{"formula": "NaMnSb", "sg": "P4/nmm", "xc": "r2SCAN+rVV10", "m*_DOS,e [m0]": 2.37, "m*_e along the lightest axis [m0]": 1.16, "heaviest principal electron mass [m0]": 1.19, "splitting between the lowest and next conduction bands at the conduction band minimum [eV]": 0.00, "hole density-of-states effective mass [m0]": 2.29, "lowest hole effective mass in any crystal direction [m0]": 0.42}
{"formula": "Zn2HgSe2Br2", "sg": "P-4m2", "xc": "r2SCAN+rVV10", "m*_DOS,e [m0]": 0.19, "m*_e along the lightest axis [m0]": 0.18, "heaviest principal electron mass [m0]": 0.22, "splitting between the lowest and next conduction bands at the conduction band minimum [eV]": 2.30, "hole density-of-states effective mass [m0]": 2.83, "lowest hole effective mass in any crystal direction [m0]": 0.65}
{"formula": "chalcopyrite CuBSe2", "sg": "I-42d", "xc": "r2SCAN+rVV10", "m*_DOS,e [m0]": 0.45, "m*_e along the lightest axis [m0]": 0.36, "heaviest principal electron mass [m0]": 0.75, "splitting between the lowest and next conduction bands at the conduction band minimum [eV]": 0.70, "hole density-of-states effective mass [m0]": 0.54, "lowest hole effective mass in any crystal direction [m0]": 0.43}
{"formula": "Bi2RbF7", "sg": "Cmm2", "xc": "r2SCAN", "m*_DOS,e [m0]": 0.89, "m*_e along the lightest axis [m0]": 0.57, "heaviest principal electron mass [m0]": 1.16, "splitting between the lowest and next conduction bands at the conduction band minimum [eV]": 1.66, "hole density-of-states effective mass [m0]": 2.91, "lowest hole effective mass in any crystal direction [m0]": 1.11}
{"formula": "potassium dithioferrate (KFeS2)", "sg": "C2/c", "xc": "r2SCAN", "m*_DOS,e [m0]": 5.888, "m*_e along the lightest axis [m0]": 2.231, "heaviest principal electron mass [m0]": 24.152, "splitting between the lowest and next conduction bands at the conduction band minimum [eV]": 0.12, "hole density-of-states effective mass [m0]": 2.303, "lowest hole effective mass in any crystal direction [m0]": 0.763}
{"formula": "chalcopyrite lithium indium telluride", "xc": "r2SCAN+rVV10", "m*_DOS,e [m0]": 0.26, "m*_e along the lightest axis [m0]": 0.26, "heaviest principal electron mass [m0]": 0.32, "splitting between the lowest and next conduction bands at the conduction band minimum [eV]": 0.74, "hole density-of-states effective mass [m0]": 0.83, "lowest hole effective mass in any crystal direction [m0]": 0.65}
{"formula": "zinc antimonate (ZnSb2O6)", "sg": "P-31m", "xc": "r2SCAN", "m*_DOS,e [m0]": 0.26, "m*_e along the lightest axis [m0]": 0.25, "heaviest principal electron mass [m0]": 0.29, "splitting between the lowest and next conduction bands at the conduction band minimum [eV]": 4.07, "hole density-of-states effective mass [m0]": 10.91, "lowest hole effective mass in any crystal direction [m0]": 1.38}
{"formula": "ZnTl2Se2", "sg": "P-4m2", "xc": "r2SCAN+rVV10", "m*_DOS,e [m0]": 0.25, "m*_e along the lightest axis [m0]": 0.23, "heaviest principal electron mass [m0]": 0.31, "splitting between the lowest and next conduction bands at the conduction band minimum [eV]": 1.38, "hole density-of-states effective mass [m0]": 1.02, "lowest hole effective mass in any crystal direction [m0]": 0.32}